Formula	System	Theory	Remark	Impurity scattering potential for electrons (rms matrix element times cell volume) at q = 1.11 Å⁻¹ and 0.00 eV from the conduction band edge [eV Å³]
GaAlAs2 in the P-4m2 structure with 1.56% substitution of As by S (3.4×10²⁰ cm⁻³)	ordered alloy supercell, periodic charge-neutral doping, pristine r2SCAN lattice constants, SOC not included	r2SCAN	not checked against measurements	130